Within PET-MAD-S 1.6 (machine-learned potential), PbGe₂ [P-3m1, No. 164] (remark: metallic, and in good metals electrons carry most of the heat; the lattice part leaves out scattering by electrons, so may be too high) is found to have a lowest zone-centre optic mode frequency (negative when imaginary) of 26.83 cm⁻¹, a mean κ_lat (T = 300 K) of 7.029 W m⁻¹ K⁻¹, a κ_L (⊥ c, 300 K) of 8.241 W m⁻¹ K⁻¹, a c-axis κ_lat at 300 K of 4.604 W m⁻¹ K⁻¹ and a directionally averaged lattice thermal conductivity at 300 K without isotope scattering of 7.210 W m⁻¹ K⁻¹.
CaAg₃Ga₂ [Cmmm, No. 65] (+1% equibiaxial strain in (001)) was studied in MACE-MPA-0 (machine-learned potential), where its lowest zone-centre optic mode frequency (negative when imaginary) equals 27.47 cm⁻¹.
MgHfCoGa [F-43m, No. 216] was studied in HSE06 hybrid DFT (remark: doubtful: a missing or small moment may come from starting with too little spin, or none), where its lowest zone-centre optic mode frequency (negative when imaginary) equals 104.4 cm⁻¹.
Within HSE06 hybrid DFT, ScNbP₂ [R-3m, No. 166] is found to have an electronic DOS in a window of about ±0.2 eV centered on the Fermi energy of 0.299 states/eV per atom and an average Fermi velocity of 5.778 10⁵ m/s.
Hf₂ZnCd [P4/mmm, No. 123] was studied in PET-MAD-S 1.6 (machine-learned potential) (remark: doubtful: it relaxed to a cell whose proportions differ from the given one's by over 8%), where its ΔH_f equals -0.14 eV atom⁻¹.
Cr3Si-type V₃Pt was studied in HSE06 hybrid DFT, where its lowest zone-centre optic mode frequency (negative when imaginary) equals 118.6 cm⁻¹.
HfSnGe₂O₈ [Pmmm, No. 47] was studied in DFT (PBEsol), where its cell volume per atom equals 10.9 Å³ per atom.
Within r2SCAN meta-GGA, ZrTa [P4/nmm, No. 129] is found to have a D_calc of 10.99 g/cm3, a ⟨d_NN⟩ of 2.900 angstrom, a lattice parameter a of 3.375 angstrom, a cell parameter along the c axis of 7.223 angstrom and a mean bond length between the Ta site and its 13 nearest neighbours of 3.075 angstrom.